Computed values

| compound | space group | functional | remark | net magnetic moment μ [Bohr magnetons per atom] |
|---|---|---|---|---|
| ordered PdIBr0.5Cl0.5 | P1, no. 1 | r2SCAN+rVV10 | - | 0.00 |
| MnNiPt | Pnma | DFT (PBE) | - | 0.00 |
| Na2TeO4 | C2/c, no. 15 | DFT (PBE) | - | 0.00 |
| RbLiO | Pnma, no. 62 | DFT (PBE) | - | 0.00 |
| Li3TaS4 | P-43m, no. 215 | DFT (PBE) | - | 0.00 |
| BaFeH8 | P-4, no. 81 | DFT (r2SCAN) | - | 0.00 |
| Rb2UF6 | Cmcm | DFT (r2SCAN) | - | 0.00 |
| CsMgF3 | Pm-3m, no. 221 | PBE0 | - | 0.00 |
| K2MgSiS4 | I-42m, no. 121 | r2SCAN+rVV10 | - | 0.00 |
| Li3MnH6 | R-3 | DFT (r2SCAN) | - | 0.00 |
| orthorhombic MnNiGe | - | r2SCAN+rVV10 | - | 1.09 |
| Cr2V2O7 | P-1, no. 2 | r2SCAN+U | - | 0.73 |
| KNaPtAs2 | P2_1/c, no. 14 | DFT (r2SCAN) | - | 0.00 |
| GdPt3 | Pm-3m | DFT (PBE) | - | 0.00 |
| Co3ZnH | P3m1, no. 156 | DFT (PBEsol) | the magnetic order is undecided | 0.80 |
| PbBi4Te7 | P-3m1, no. 164 | r2SCAN+rVV10 | - | 0.00 |